DFT results

r2SCAN meta-GGA predicts that In1 Na1 O2 in R-3m, #166 has a mean LO phonon frequency ωLO of 65 meV.
r2SCAN+rVV10 and r2SCAN gives Ba2 Cu2 S3 in C2/m, #12 a mean LO phonon frequency ωLO of 27 meV.
r2SCAN+rVV10 and r2SCAN predicts that As1 Cu1 Ga2 Te2 in I-4m2, #119 has a mean LO phonon frequency ωLO of 28 meV.
r2SCAN meta-GGA gives Cu3 Se3 Ta1 Te1 in R3m, #160 a mean LO phonon frequency ωLO of 28 meV.